Calculated properties

formula  space group  system  method  remark  E_form (E_F at midgap) [eV]
perovskite YScO₃  -  magnesium-for-scandium substitution, in the growth limit that most favours this defect  r²SCAN with HSE06 band edges  -  -0.59
3R-CuAlO₂  -  copper on the aluminum site, in the growth limit that most favours this defect  r²SCAN with HSE06 band edges  -  0.09
CaGeO₃ wollastonite  -  lanthanum-for-calcium substitution, 2i site, fractional coordinates 0.26, 0.43, 0.71, growth regime where this defect forms most readily  r²SCAN with HSE06 band edges  -  -0.51
double perovskite Ba₂InNbO₆  -  tungsten-for-niobium substitution, in the growth limit that most favours this defect  r²SCAN with HSE06 band edges  -  -0.84
beta-Y₂Si₂O₇  C2/m, No. 12  oxygen interstitial, in the growth limit that most favours this defect  r²SCAN with HSE06 band edges  further charges may be stable  1.36
PbAs2O6  P-31m  W on As's site, in the growth that favours it most  r²SCAN with HSE06 band edges  -  1.15
Mg4Sb2O9  P-3c1  Fe on Mg's site, site 4d at 1/3 2/3 0.31, in the growth that favours it most  r²SCAN with HSE06 band edges  -  -0.12
Ba₃(AsO₄)₂  R3̄m, No. 166  lanthanum-for-barium substitution, lattice site 3a (0 0 0), growth environment most favourable for its incorporation  r²SCAN with HSE06 band edges  -  0.23
K₂CdO₂  Pbcn, No. 60  potassium on the cadmium site, in the growth limit that most favours this defect  r²SCAN with HSE06 band edges  further charges may be stable  0.82
As₂TeSe₂  C2/m, No. 12  germanium-for-arsenic substitution, 4i site, fractional coordinates 0.3, 0, 0.86, growth regime where this defect forms most readily  r²SCAN+rVV10 with HSE06 band edges  -  0.43
Ba2BiTaO6  C2/m  Ba on Bi's site, in the growth that favours it most  r²SCAN with HSE06 band edges  The perfect crystal gains by a distortion that a defect or a carrier set off in another calculation, so it is probably unstable at 0 K, and these numbers are for the undistorted form  -0.54
2H-MoS₂  -  germanium-for-molybdenum substitution, in the growth limit that most favours this defect  r²SCAN+rVV10 with HSE06 band edges  -  3.24
anosovite-type Ta₃N₅  -  tungsten-for-tantalum substitution, 8f (0, 0.13, 0.56), at equilibrium with the competing phases the host would decompose into  r²SCAN with HSE06 band edges  -  0.09
V₂O₅  Cc, No. 9  silicon-for-vanadium substitution, lattice site 4a (0 0.13 0), growth environment most favourable for its incorporation  r²SCAN with HSE06 band edges  -  1.69
GaAlF₆  R3̄, No. 148  silicon-for-aluminum substitution, in the growth limit that most favours this defect  r²SCAN with HSE06 band edges  further charges may be stable  -1.04
SrSn(PO₄)₂  C2/c, No. 15  antimony-for-tin substitution, in the growth limit that most favours this defect  r²SCAN with HSE06 band edges  -  0.29